Calculated properties

## ε-Ti$_{2}$N, Sr substitutional on Ti, sublattice concentration 1/16
DFT-HSE06 results
DOS within ~0.4 eV of E$_{F}$: 0.382 states/eV per atom

## TaSiGe (Fmm2, no. 42)
DFT (LDA) results
DOS within ~0.4 eV of E$_{F}$: 0.286 states/eV per atom

## Sc$_{4}$Ru$_{3}$In (P4/mmm, no. 123), Ti substitutional on Sc, sublattice concentration 1/16
DFT-r2SCAN results
DOS within ~0.4 eV of E$_{F}$: 0.494 states/eV per atom

## NbW$_{2}$MoB$_{4}$ (Amm2, no. 38), neutral B vacancy (site 1 of 3), cell size N$_{atoms}$ = 24
DFT-PBEsol results
remark: doubtful: the average over energy may be far from the value at the Fermi level itself, and can even change the other way
DOS within ~0.4 eV of E$_{F}$: 0.388 states/eV per atom

## Y$_{4}$In$_{2}$O (P2$_{1}$/m, no. 11)
DFT-r2SCAN results
DOS within ~0.4 eV of E$_{F}$: 0.530 states/eV per atom

## Ti5Cu3Al2 (P3m1), neutral Al-on-Cu antisite (site 2 of 3), 40-atom cell
DFT-HSE06 results
DOS within ~0.4 eV of E$_{F}$: 0.527 states/eV per atom

## Sc$_{3}$O (R$\bar{3}$c, no. 167), Lu substitutional on Sc, sublattice concentration 1/24
r2SCAN+D3(BJ)+SOC results
DOS within ~0.4 eV of E$_{F}$: 1.002 states/eV per atom

## HfNb$_{11}$Mn$_{8}$Ru$_{4}$ (I4/mmm, no. 139)
TPSS results
DOS within ~0.4 eV of E$_{F}$: 0.655 states/eV per atom

## W$_{2}$Ru$_{3}$Ir$_{3}$ (P$\bar{6}$m2, no. 187), Ta substitutional on W (site 1 of 2), sublattice concentration 1/6
DFT-r2SCAN results
DOS within ~0.4 eV of E$_{F}$: 0.587 states/eV per atom

## FeB (Cmcm, no. 63), As substitutional on Fe, sublattice concentration 1/12
DFT-HSE06 results
DOS within ~0.4 eV of E$_{F}$: 0.232 states/eV per atom
spin polarisation near the Fermi level: -31.11 %
total spin moment per cell: 30.19 Bohr magnetons
maximum spin magnetic moment on a single atom: 3.002 Bohr magnetons

## ZrTi$_{2}$TaGe$_{2}$ (P4mm, no. 99), neutral Ti vacancy, cell size N$_{atoms}$ = 24
BEEF-vdW results
DOS within ~0.4 eV of E$_{F}$: 0.779 states/eV per atom

## C38-type MnAlGe, Mg substitutional on Al, sublattice concentration 1/8
DFT-PBEsol results
DOS within ~0.4 eV of E$_{F}$: 0.520 states/eV per atom
spin polarisation near the Fermi level: -29.30 %
total spin moment per cell: 14.86 Bohr magnetons
maximum spin magnetic moment on a single atom: 1.958 Bohr magnetons

## Ru6ZnSi5 (C2/m), neutral Zn-on-Si antisite (site 2 of 3), 24-atom cell
DFT-r2SCAN results
DOS within ~0.4 eV of E$_{F}$: 0.433 states/eV per atom

## Zr$_{4}$SnSe$_{5}$Te$_{5}$ (P3m1, no. 156), Sb substitutional on Te (site 5 of 5), sublattice concentration 1/15
r2SCAN+D3(BJ) results
DOS within ~0.4 eV of E$_{F}$: 0.246 states/eV per atom

## HfNb$_{5}$C$_{3}$N$_{3}$ (P3m1, no. 156), neutral N vacancy (site 1 of 3), cell size N$_{atoms}$ = 48
DFT-r2SCAN results
DOS within ~0.4 eV of E$_{F}$: 0.361 states/eV per atom

## pyrite IrO$_{2}$
DFT-r2SCAN results
DOS within ~0.4 eV of E$_{F}$: 0.616 states/eV per atom